First-principles data

crystal & space group & method & calculated absorption onset energy minus bandgap [eV] & energy at which direct absorption first reaches 10 per micrometre [eV] & α at 589 nm (direct transitions only) [per μm] & theoretical maximum power conversion efficiency of a 0.5 μm thick solar cell from direct absorption [%] \\
\hline
Br$_{7}$Mn$_{2}$Na$_{2}$ & C2/m & r2SCAN+U+rVV10 shifted to the HSE06 gap & 0.14 & 1.08 & 17 & 22.5 \\
Ba$_{3}$In$_{2}$Sb$_{4}$ & Pnnm & r2SCAN+rVV10 shifted to the HSE06 gap & 0.15 & 1.76 & 15 & 12.4 \\
Ca3PbTe4 & Pmmm & r2SCAN+rVV10 shifted to the HSE06 gap & 0.00 & 2.26 & 0.00 & 19.7 \\
CsCuCl$_{3}$ (cesium trichlorocuprate(II)) & C2/m & r2SCAN+rVV10 shifted to the HSE06 gap & 0.12 & 2.83 & 0.00 & 9.4 \\
AgFe2S3 & P21/c & r2SCAN shifted to the HSE06 gap & 0.18 & 2.59 & 0.00 & 14.5 \\
Se$_{3}$Y & C2 & r2SCAN+rVV10 shifted to the HSE06 gap & 0.42 & 2.38 & 2.6 & 18.0 \\
CrGeNaS$_{3}$ & P2$_{1}$/m & r2SCAN+rVV10 shifted to the HSE06 gap & 0.12 & 2.30 & 4.1 & 22.7 \\
LiFe3Cl8 & C2/m & r2SCAN+U+rVV10 shifted to the HSE06 gap & 0.08 & 3.17 & 7.0 & 22.7 \\